Simulation summary

The band of the O-H stretch of weakly hydrogen-bonded OH bonded to Si (the lower in wavenumber of 2 such; one mode per cell) at the reacting site before the step O-SiMe3* + SiCl4 → O-SiCl3* + SiMe3Cl (earlier: SiMe3(NMe2) binds at O-H and loses NMe2 as HNMe2) on (101)-oriented alpha-cristobalite SiO$_2$ with 4.9 Q3 Si-OH surface sites per nm² (computational cell 1.6 nm² in area) was studied in GGA-PBEsol (remark: not checked against measurements; rough, from few k-points), where its infrared intensity (per cell, summed over both in-plane directions) equals 560 km/mol.